DFT results

Calculations on NbW4 in C2/m with PET-MAD-S 1.6 (machine-learned potential) yield a lowest optical-branch frequency at the BZ center (negative for an imaginary mode) of 117.2 1/cm. Calculations on ZrN in P63/mmc (-0.5% biaxial strain in the (11-20) plane) with DFT-PBEsol yield a lowest optical-branch frequency at the BZ center (negative for an imaginary mode) of 184.4 1/cm.